formula & space group & system & method & remark & result \\
\hline
Ge1 Si1 W1 & C2/m, no. 12 & (100) facet, 4.1 Å film & revPBE & - & E$_{vac}$ − E$_F$ 4.61 eV \\
Ca1 P2 Pd2 & I4/mmm, no. 139 & (100) facet, 4.1 Å film & PBEsol & - & E$_{vac}$ − E$_F$ 4.04 eV \\
Ti1 W2 & Fmmm, no. 69 & (100) facet, 4.7 Å film & PBEsol & - & γ$_{surf}$ 3.33 J/m2 \\
ordered La$_2$Hf$_{0.5}$Ti$_{1.5}$O$_7$ & R$\bar{3}$m, no. 166 & - & PBE & doubtful & electron effective mass m* 1.12 mₑ \\
ordered AlTe$_{0.25}$Se$_{0.25}$S$_{0.5}$ & P3m1, no. 156 & P$_\text{S}$ (site 1 of 2), 1 in 8 & r2SCAN0 & doubtful & cell spin magnetic moment 1 Bohr magnetons \\
TaVH & Cm & (010) surface, 4.8 Å film & PBE & - & computed E$_{gap}$ 0.00 eV \\
C3 Hf1 Ta2 & Immm, no. 71 & - & r2SCAN+rVV10 & - & density of states within about 0.2 eV of the Fermi energy 0.265 states/eV per atom \\
ordered W$_{0.5}$Mo$_{0.5}$SeTe & Pm, no. 6 & freestanding sheet, 1 layer & PBE0@PBE & - & computed E$_{gap}$ 2.40 eV \\